First-principles data

At the ωB97M-V//r2SCAN+rVV10 level, α-cristobalite SiO2(101) (4.9 single silanols per nm²) with adsorbed BiCl3 (coverage 0.61 per nm², intact) (remark: the same calculation in r2SCAN+rVV10 missed its lab check) shows an adsorption energy, negative when adsorption is favourable of -1.00 eV.